[LAK on r2SCAN geometries] MgZnO2 (Pmc21) with H on 6.25% of the O sites (2.6×10²¹ cm⁻³), ordered alloy, periodic array of neutral dopants, site beside 2 Mg and 2 Zn, at the undoped r2SCAN lattice, site symmetry m, no spin-orbit coupling (remark: the same calculation in HSE06 missed its lab check; another form is close in energy, and other methods may prefer it): rise of the absorption edge (undoped host with as many electrons in rigid bands) = 1.577 eV, optical effective mass (undoped host with as many electrons in rigid bands) = 0.596 m_e, unscreened plasma energy (undoped host with as many electrons in rigid bands) = 2.47 eV
[PBE0-D3(BJ)/SMD//B3LYP-D4] aqueous cleavage of the Si-Si bond of SiH(OSiH3)2-SiH3 (a cluster model of silicon's native oxide) by water (helped by NH3), associative pathway, 3 additional explicit waters, etchant concentration 1 mol/L (remark: this method missed its lab check): Gibbs energy of the reactant complex relative to the separated reactants (25 °C) = 32.1 kJ/mol, Gibbs energy of the first transition state relative to the separated reactants (Si-O forms and H transfer, 25 °C) = 50.3 kJ/mol, Gibbs energy of the first intermediate relative to the separated reactants (adduct, 25 °C) = 29.1 kJ/mol, Gibbs energy of the second transition state relative to the separated reactants (Si-Si breaks, 25 °C) = 50.4 kJ/mol, Gibbs energy of the second intermediate relative to the separated reactants (with the bond broken and a new group on the center, 25 °C) = 19.1 kJ/mol, Gibbs energy of the product complex relative to the separated reactants (25 °C) = -86.6 kJ/mol
[optB88-vdW on rev-vdW-DF2 geometries] clean (10-10) facet of AlN, ordered monolayer of the alcohol C8H18O (R-OH → RO* + H*, R = octyl, H* on a surface anion), Γ = 4.32 molecules nm⁻², 2/cell (remark: this kind of calculation missed its lab check; such changes were mostly too negative): change in work function on coating (the step in the vacuum level, with no band bending) = -0.18 eV
[r2SCAN+rVV10] As2Se3 in C2/m, lead-for-arsenic substitution (PbAs), Wyckoff position 4i, 3-fold coordinated by Se, average bond length 2.47 Å: distance from the Pb atom to its nearest neighbour, Se (charge -1) = 2.83 Å, displacement of the Pb atom from the lattice site (charge -1) = 0.47 Å